Simulation summary

## CrMn3ZnS5 (C2, #5)
r2SCAN meta-GGA results
density: 3.54 g/cm³
energy above competing phases: 81 meV/atom
cohesive energy: 3.92 eV/atom

## CrCuSe2 (P63mc, #186)
r2SCAN meta-GGA results
remark: the magnetic order is undecided
net magnetic moment: 0.8 μB per atom

## NaGeB3 (R-3m, #166)
r2SCAN meta-GGA results
net magnetic moment: 0.0 μB per atom

## LiClO4 (P-1, #2)
r²SCAN+rVV10 results
formation energy: -0.7 eV per atom
observed: LiClO4 (orthorhombic, Pnma): formation enthalpy -384 kJ/mol (298 K)

## Na3P11 (Pbcn, #60)
r2SCAN meta-GGA results
formation energy: -0.3 eV per atom

## CrBeF6 (R-3, #148)
r²SCAN+U results
volume: 10 Å³ per atom

## Al2Ra3O6 (P-1, #2)
r2SCAN meta-GGA results
theoretical band gap: 3.5 eV

## ReCuO4 (I-4, #82)
r2SCAN meta-GGA results
volume: 23 Å³ per atom

## NaP (P212121, #19)
r2SCAN meta-GGA results
formation energy: -0.5 eV per atom

## Ag2CsF5 (I41md, #109)
r²SCAN+rVV10 results
density: 4.93 g/cm³
energy above competing phases: 137 meV/atom
cohesive energy: 3.14 eV/atom

## Ba5GeO3 (Cmcm, #63)
r2SCAN meta-GGA results
formation energy: -2.0 eV per atom

## NaPF6 (P63/m, #176)
r2SCAN meta-GGA results
density: 2.76 g/cm³
energy above competing phases: 8 meV/atom
cohesive energy: 4.17 eV/atom
observed: NaPF6 (Fm-3m): density 2.369 g/cm³ (298 K)